| formula | space group | case | method | result |
|---|---|---|---|---|
| W2Mn2SiB4 | Immm | - | r2SCAN meta-GGA | ΔHf -0.29 eV per atom |
| La4IrCd6Sn6 | Im-3m | - | r2SCAN meta-GGA | theoretical density 8.28 g/cc; E_hull (compound itself excluded from the hull) 52 meV per atom; cohesive energy Ec 3.41 eV per atom; electronic DOS g(EF) 0.39 per eV per atom |
| CuAuTe3(10-14) surface | P3m1 | slab: large | r2SCAN meta-GGA | DFT-r2SCAN CO adsorption energy -0.51 eV |
| Hf6Ga2Pb3C3 | R-3m | - | r2SCAN meta-GGA | bulk modulus B0 107 GPa |
| K4AgBiTe | R3m | - | r2SCAN+rVV10 | computed bandgap energy 0.73 eV |
| PbHf2O6(110) surface | P4_2/mnm | - | r2SCAN+rVV10 | semilocal ionisation potential IP = E_vac − EV 7.85 eV; electron affinity χ from a semilocal functional 5.67 eV |
| CsNa2 | Fd-3m | - | r2SCAN meta-GGA | maximum local magnetic moment 0.07 μ_B; μ_0M_s 0.00 T; magnitude of the spin polarisation P at the Fermi energy 0.00 %; energy of the lowest non-ferromagnetic order relative to the ferromagnetic state -6 meV per magnetic atom |
| La4YON4 | Cm | - | r2SCAN+rVV10 | ΔHf -2.01 eV per atom |